First-principles data

PBEsol predicts that LaSi$_8$Sr$_3$ (#21) (remark: doubtful: it includes the strain energy of another functional's geometry) has an energy of mixing from SrSi2 and LaSi2 in the I41/amd structure of -4.655 meV/atom.
rSCAN gives LaSi$_4$Sr (#13) (remark: doubtful: it includes the strain energy of another functional's geometry) an energy of mixing from SrSi2 and LaSi2 in the I41/amd structure of -3.005 meV/atom.